Calculated properties

Calculations on a Ga atom (bonded to 4 O; 3.44 Å from the defect) at interstitial H (charge -1; as a hydroxyl; nearest metals Ga at 2.6 Å, In at 2.7 Å, Ga at 2.8 Å, Ga at 3.1 Å and Ga at 3.2 Å) in amorphous In-Ga-O with In:Ga = 1:5 with LAK on r2SCAN geometries (remark: such values missed their lab check; a learned potential made the glass; metals trap two of the electrons, and in HSE06 such forms are almost never as stable as charge +1; includes a lasting rearrangement of the glass; the sign means little, as η is near 1) yield a C_Q(⁷¹Ga) of -11.9 MHz. With HSE06 on r2SCAN geometries, we obtain for a Ga atom (bonded to 4 O at 1.80 to 1.93 Å) in amorphous In-Ga-O with In:Ga = 1:2 (defect-free quenched configuration #4) (remark: such values missed their lab check; a learned potential made the glass) a C_Q(⁷¹Ga) of -24.3 MHz. With r2SCAN, we obtain for a Ga atom (with a share of the trapped electrons; neighbours O at 1.86, 1.91 and 1.93 Å; nearest metal Zn at 2.43 Å; 1.45 Å from the defect) at an O vacancy (charge 0; the missing O was bonded to 1 Ga and 2 Zn; nearest metals Ga at 1.4 Å, Zn at 1.5 Å, Zn at 1.8 Å, Ga at 3.3 Å and Ga at 3.4 Å) in amorphous Ga-Zn-O with Ga:Zn = 1:1 (remark: such values missed their lab check; a learned potential made the glass) a C_Q(⁷¹Ga) of -22.6 MHz and a η (EFG) of 0.33. With LAK on r2SCAN geometries, we obtain for a Ga atom (bonded to 5 O; 2.71 Å from the defect) at interstitial H (charge -1; as a hydroxyl; nearest metals Ga at 2.4 Å, Ga at 2.6 Å, Zn at 2.6 Å, Ga at 2.7 Å and Zn at 2.9 Å) in amorphous Ga-Zn oxide (Ga:Zn = 5:1) (remark: such values missed their lab check; a learned potential made the glass; metals trap two of the electrons; includes a lasting rearrangement of the glass) a C_Q(⁷¹Ga) of -25.8 MHz. With HSE06 on r2SCAN geometries, we obtain for a Ga atom (bonded to 6 O; 3.74 Å from the defect) at an O vacancy holding two H (charge +2; as one H on metal and a hydroxyl; the missing O was bonded to 2 In and 2 Ga; nearest metals Ga at 1.9 Å, In at 2.2 Å, In at 2.3 Å, Ga at 3.3 Å and Ga at 3.5 Å) in amorphous In-Ga-O with In:Ga = 2:1 (remark: such values missed their lab check; a learned potential made the glass) a C_Q(⁷¹Ga) of -20.8 MHz. With r2SCAN, we obtain for a Ga atom (bonded to 5 O; 3.98 Å from the defect) at an O vacancy holding one H (charge +1; as H on metal; the missing O was bonded to 1 In, 1 Ga and 1 Zn; nearest metals In at 1.7 Å, Zn at 2.1 Å, Ga at 2.4 Å, In at 3.2 Å and In at 3.4 Å) in amorphous 2:3:1 indium-gallium-zinc oxide (remark: such values missed their lab check; a learned potential made the glass; includes a lasting rearrangement of the glass; the sign means little, as η is near 1) a C_Q(⁷¹Ga) of -19.1 MHz and a η (EFG) of 0.97. Calculations on a Ga atom (bonded to 5 O; 3.99 Å from the defect) at an O vacancy with one H 3.6 Å away (charge -1; as H on metal; the missing O was bonded to 3 In and 1 Zn; the metals nearest to the vacant site are In at 1.7 Å, In at 2.0 Å, In at 2.3 Å, In at 3.5 Å and In at 3.9 Å) in amorphous 10:1:1 indium-gallium-zinc oxide with HSE06 on r2SCAN geometries (remark: such values missed their lab check; a learned potential made the glass; it may ionize in a larger cell; metals trap two of the electrons, and in HSE06 such forms are almost never as stable as charge +1) yield a C_Q(⁷¹Ga) of 16.8 MHz. With LAK on r2SCAN geometries, we obtain for a Ga atom (bonded to 4 O; 2.17 Å from the defect) at an O vacancy (charge +2; the missing O was bonded to 1 Ga and 2 Zn; nearest metals Zn at 1.9 Å, Ga at 2.2 Å, Zn at 2.6 Å, Ga at 3.2 Å and Ga at 3.9 Å) in amorphous Ga-Zn-O with Ga:Zn = 1:2 (remark: such values missed their lab check; a learned potential made the glass; includes a lasting rearrangement of the glass) a C_Q(⁷¹Ga) of 22.0 MHz.